formula  space group  case  theory  result  observed
rock-salt InP  Fm-3m, cubic  (001) slab, 16.4 Å film  DFT-PBEsol  work function 4.66 eV  InP (zincblende, F-43m): work function = 4.65 eV (5e+15 carriers per cm³, 300 K, n-type, photoemission)
SnSSe  P2/m  sheet, 3 layers  PBE+D3(BJ)  ionization energy 6.08 eV  -
trigonal LiAg2  P-3m1, trigonal  Cu on the Li site, 1 in 9  DFT-PBE  substitution energy 0.44 eV  -
cubic ZrO2  Fm-3m, cubic  -  rigid-ion Morse (force field)  bulk modulus 303 GPa  ZrO2 (cubic, Fm-3m): bulk modulus = 239 GPa (film, nanostructure, nanocrystalline, 5-10 nm grains, stabilizer-free, derived from indentation, nanoindentation)
tetragonal RhCuAl2  P4/mmm, tetragonal  (110) slab, 8.4 Å film  PET-OMat-S (machine-learned potential)  surface energy 1.31 J/m2  -
rhombohedral Fe3Ni2  R-3m, rhombohedral  (0001) slab, 12.3 Å film  DFT-PBE  net moment 1.93 μB/atom  -
Ba2TiTaO6  P4/mmm  neutral O vacancy (next to 1 Ta and 1 Ti), 30-atom cell  BLYP  density of states within about 0.4 eV of the Fermi level 0.297 states/eV per atom  -
In3Ga2AlN6  Cm  -  DFT (r2SCAN)  lattice constant a 12.30 Å; lattice constant b 3.335 Å; lattice constant c 7.996 Å  -
cubic Ti  Fm-3m, cubic  (001) slab, 12.3 Å film  DFT (r2SCAN)  surface energy 1.78 J/m2  Ti (P63/mmc): mean surface energy = 1.7 J/m²
orthorhombic Y2AlSi2  Immm, orthorhombic  (100) slab, 6.1 Å film  DFT-PBE  surface energy 1.41 J/m2  -
trigonal Sn2GeSi  P3m1, trigonal  neutral interstitial O atom, 32-atom cell, from the pure elements  DFT (r2SCAN)  defect formation energy -2.31 eV  -
tetragonal IrO2  P4_2/mnm, tetragonal  Cl on the O site, 1 in 16  DFT-PBEsol  lattice constant a 4.548 Å; lattice constant c 3.190 Å; mean distance from the doped site to its 3 nearest neighbours 2.193 Å; change in volume per atom 3.578 %  -
monoclinic Ta3Nb3As2P4  Cm, monoclinic  -  DFT-PBEsol  density 9.457 g/cm³; mean distance to the nearest neighbour 2.524 Å; lattice constant a 11.86 Å; lattice constant b 3.350 Å; lattice constant c 10.09 Å; β of the conventional cell 106.4 °  -
TlPb  -  (11-20)-oriented slab, about 10 Å thick ({110} on the underlying cubic axes), with Sn for the outermost Pb  DFT-PBEsol  density of states within about 0.2 eV of the Fermi level 0.441 states/eV per atom  -
PdPtCd4Zn2  Pmm2  neutral Cd vacancy (site 1 of 4), 32-atom cell, from the pure elements  SevenNet-l3i5 (machine-learned potential)  defect formation energy 0.67 eV  -
orthorhombic La2PtAu  Amm2, orthorhombic  Sr on the La site (next to 3 Au and 4 Pt), 12.5% Sr  DFT-PBEsol  density of states within about 0.4 eV of the Fermi level 0.748 states/eV per atom  -